First-principles data

compound  symmetry  case  method  remark  result
diamond cubic silicon  Fd-3m  Au–F complex (Au_{Si}–F_{i}), C1 geometry, q = 0  r2SCAN  the ground state's spin is unsure; further local modes may be missing  bond length F-Si (at the defect, 64-site cell, one k-point) 1.620 Å; net spin moment 2 μB
(0001) face of SiC (4H polytype) bearing one OH per uppermost Si atom  -  F atom (bonded to Si of the surface; accepting an H bond from O) of reacted F2 (split into F (on Si) and HF (with H from the slab, with no bond to the surface)), adsorption density 1.02 nm⁻²  r2SCAN+rVV10  an idealized termination; other products may be lower  bond length F-Si (to the surface) 1.60 Å; hydrogen-bond length from H to its acceptor (accepted from O) 1.84 Å; height above the adsorbate-free surface's top heavy atom 0.1 Å
α-quartz silicon dioxide  -  F–vacancy complex (F_{O}–v_{Si}), C1 geometry, q = -3  r2SCAN  further local modes may be missing  bond length F-Si (at the defect) 1.567 Å; net spin moment 0 μB
clean (010) face of orthorhombic NiSi (Pnma, shortest axis b)  -  F atom (bonded to Si of the surface) of reacted BF3 (split into BF2 (on Si) and F (on Si)), adsorption density 0.89 nm⁻²  r2SCAN+rVV10  the thin slab distorts; the surface is metastable, as it has a lower form; other products may be lower  bond length F-Si (to the surface) 1.61 Å; height above the adsorbate-free surface's top heavy atom 1.6 Å
amorphous Si3N4 with 4.3 NH2 and 4.3 NH per nm²  -  F atom (bonded to Si of the surface) of reacted NF3 (split into N2 (with N from the slab, with no bond to the surface), 2 × F (on Si) and HF (with H from the slab, with no bond to the surface)), coverage 0.86 per nm²  r2SCAN+rVV10  one small patch, and a learned potential made the glass; the surface is metastable, as it has a lower form; other products may be lower  bond length F-Si (to the surface) 1.61 Å; height above the adsorbate-free surface's top heavy atom -0.8 Å
pristine (0001) facet of α-phase Al2O3  -  F atom (bonded to Si; one of 2 alike) of intact adsorbed SiF4, adsorption density 0.73 nm⁻²  r2SCAN+rVV10  partly dissociated, with a bond stretched by over 18%; a bond of the surface opens  bond length F-Si 1.57 Å; height above the adsorbate-free surface's top heavy atom 2.8 Å
bare Mo(110)  -  F atom (in F3Si; bonded to Si) of reacted SiF4 (split into F3Si (on Mo) and F (on Mo)), coverage 0.89 per nm²  r2SCAN+rVV10  other products may be lower  bond length F-Si 1.59 Å; height above the adsorbate-free surface's top heavy atom 3.6 Å